Calculated properties

Task: estimate the r²SCAN+rVV10 result for C$_{10}$H$_{8}$CdCl$_{4}$N$_{2}$ [#14].
Answer: theoretical band gap 3.71 eV

Task: estimate the r²SCAN result for Rb3AcNb2O8 [P-3m1].
Answer: electron mass (in the ab plane) 0.49 m_e and electron mass (along c) 0.67 m_e

Q: What does r²SCAN give for CoSc$_{3}$ [#71]?
A: The site moments (Co) is 1.18 μB.

Q: What does r²SCAN give for PtAlSi [F-43m]?
A: The states at Fermi level with spin-orbit coupling is 0.30 per eV per atom and the cohesive energy with spin-orbit coupling is 5.26 eV/atom.

Task: estimate the r²SCAN + spin-orbit coupling result for PdFe$_{3}$Hf$_{4}$ [#47].
Answer: magnetic anisotropy constant 1.49 MJ/m³, magnetic anisotropy energy 0.41 meV per magnetic atom and spin magnetisation 0.18 T

Q: What does r²SCAN+U give for TiOF (titanium(III) oxyfluoride) [#10]?
A: The mean electron effective mass is 0.99 m_e.

Q: What does r²SCAN give for ordered NiSb$_{0.5}$As$_{0.5}$ [#57]?
A: The electrons per atom (filled shells, As 4s) is 1.7, the band centre from the Fermi level (filled shells, As 4s) is -11.70 eV, the electrons per atom (filled shells, As 4p) is 3.7 and the band centre from the Fermi level (filled shells, As 4p) is -4.27 eV.

Q: What does r²SCAN give for SnTi$_{3}$B [#194]?
A: The electrons per atom (filled shells, Ti 3d) is 2.9, the band centre from the Fermi level (filled shells, Ti 3d) is -1.84 eV, the electrons per atom (filled shells, Sn 5s) is 1.4, the band centre from the Fermi level (filled shells, Sn 5s) is -8.20 eV, the electrons per atom (filled shells, Sn 5p) is 3.2 and the band centre from the Fermi level (filled shells, Sn 5p) is -3.04 eV.